{"formula": "Al3InP2As2", "sg": "P1", "case": "neutral P_Al (site 3 of 3), 32-atom simulation cell, with respect to the elemental phases", "xc": "PBEsol", "formation energy [eV]": 2.70}